First-principles data

compound, symmetry, theory, ΔH_f [eV/atom], experiment
K2UHfN4, P2/m, r2SCAN, -1.3, -
hexagonal YCu₂, P6/mmm, r2SCAN, -0.2, -
tetragonal Hf₅Al₁₁, P4mm, r2SCAN, -0.4, -
orthorhombic Ag₂CuS₂, Immm, r2SCAN, -0.1, -
Mg2MnRh5B2, P4/mbm, r2SCAN, -0.6, -
monoclinic C₉H₈N₃O₅SV, P2₁/m, r2SCAN+rVV10, -0.5, -
orthorhombic tungsten hexafluoride, -, r2SCAN+rVV10, -2.9, "WF6 (phase not stated): formation enthalpy = -418.2 kcal/mol, or -2.591 eV/atom (solid, referred to 298 K, above its melting point)"
Ba4MgRe2O12, R3m, r2SCAN, -2.6, -
tetragonal LaAuSi, I4̄m2, r2SCAN, -0.9, -
orthorhombic C₅H₈N₄O₂, Pca2₁, r2SCAN+rVV10, -0.2, -
orthorhombic KLuMgTe₃, Cmcm, r2SCAN+rVV10, -1.4, -
tetragonal HfV₂H₄, I4₁/a, r2SCAN, -0.3, -